Calculated properties

crystal & symmetry & system & method & specific surface energy [J/m^2] \\
\hline
GaO & Aea2 & (100)-oriented surface & DFT-r2SCAN & 1.09 \\
RhPS & Pbca & (001) surface & r2SCAN+rVV10 & 1.06 \\
GeWO4 & P213 & (201) surface & r2SCAN+U & 0.21 \\
Ag6Ge6Sb5AsSe18 & P1 & (-111)-oriented surface & DFT-r2SCAN & 0.29 \\
YAu8Sc7S16 & R-3m & (01-12)-oriented surface & DFT-r2SCAN & 0.46 \\
Ca6CBi2 & P4/mmm & (110)-oriented surface & DFT-r2SCAN & 0.73 \\
MgSiN2 & Pmc21 & (130) surface & DFT-r2SCAN & 1.82 \\
Rb4Pt3S5 & Fmmm & (001)-oriented surface & DFT-r2SCAN & 0.19 \\